r2SCAN run on Ba₂IrO₅ in Pnma finished: mass density = 7.53 g cm⁻³, formation energy ΔE_cp relative to the most competing phases = -19 meV atom⁻¹, crystal binding energy relative to isolated atoms = 5.24 eV/atom
isotropic Eliashberg theory in r²SCAN run on Sc4S3 in R-3m, spin-orbit: if heavy finished: T_c (iso. Eliashberg, r2SCAN, incl. any SOC correction) = 0.2 K
Boltzmann equation in the hybrid HSE06 run on beta-AsCrO₄ finished: proportion of lattice thermal conductivity due to interband phonon tunnelling at 300 K (Boltzmann transport, HSE06) = 2.52 %, mean relative phonon linewidth at 300 K (HSE06) = 1.2 %
PBEsol run on Ca₂LaN₂ in R-3m finished: mass density = 3.80 g cm⁻³, formation energy ΔE_cp relative to the most competing phases = 22 meV atom⁻¹, DOS at E_F = 0.19 per eV per atom
r2SCAN run on In₃N₄Y in Cm finished: κ_lat along the a axis at 300 K from the phonon Boltzmann equation in r2SCAN = 43.37 W m-1 K-1, b-axis κ_l at T = 300 K obtained by solving the BTE with the r²SCAN functional = 52.50 W m-1 K-1, lattice thermal conductivity along [001] at 300 K obtained by solving the BTE with r2SCAN force constants = 38.65 W m-1 K-1, phonon mean free path at which the normalized cumulative κ_L reaches 0.5 (BTE with r2SCAN, T = 300 K) = 99.9 nm, κ_L (avg., isotopically pure, 300 K, r2SCAN-BTE) = 44.66 W m-1 K-1, four-phonon contribution to the total scattering rate of heat-carrying phonons at 300 K (BTE, r2SCAN) = 6.0 %
r²SCAN+rVV10 run on L-FMg₂N finished: largest eigenvalue of κ_lat (r2SCAN, phonon BTE, T = 300 K) = 16.69 W m-1 K-1
r²SCAN+rVV10 run on Ti4CN3 in R-3m finished: B_0 = 292 GPa
HSE06 run on spinel Ga₂O₄Zn finished: calculated E_g = 4.40 eV